Computed values

* AlAs2In2Sb (I-4m2, #119), -3% biaxial strain parallel to (001), zero out-of-plane strain: PBE0 computed band gap 1.31 eV